formula & space group & case & functional & remark & E_vac − E_CBM [eV] & experiment \\
\hline
R8 Ge & R-3 & (10-10) surface, 6.4 Å film, hydrogen-capped & DFT (PBEsol) & - & 3.9 & - \\
As2Te3 & - & nanosheet & hybrid DFT (HSE06) & - & 4.2 & - \\
ScAlN2 & No. 12 & (010) facet, 6.0 Å film & BLYP & - & 2.0 & - \\
LaAgOS & No. 129 & (100) facet, 8.1 Å film & DFT (PBEsol) & - & 2.8 & - \\
corundum-type In2O3 & R-3c & (0001) surface, 7.4 Å film & DFT (PBE) & - & 5.0 & In2O3 (Ia-3): electron affinity 4.3 eV \\
Bi2S3 & No. 166 & nanosheet, 1 layer & rev-vdW-DF2 & - & 5.5 & - \\
ZnSiSb2 & R3m & (11-20) surface, 8.6 Å film & DFT (PBE) & - & 4.5 & - \\
MgZnSe2 & No. 186 & (10-10) facet, 7.2 Å film & hybrid DFT (HSE06) & - & 3.9 & - \\
alpha-LiGaO2 & R-3m & (11-20) surface, 8.7 Å film & DFT (PBE) & - & 3.2 & - \\
BiSb3SeS3Te2 & - & nanosheet & DFT (PBEsol) & doubtful & 4.8 & - \\
CdSnO3 & - & thin (0001)-oriented layer, about 15 Å thick (on the ordered crystal's own axes), with Zn for the outermost Cd & WC & - & 5.5 & - \\
CrOCl & No. 59 & nanosheet, 2 layers & HSEsol & - & 4.3 & - \\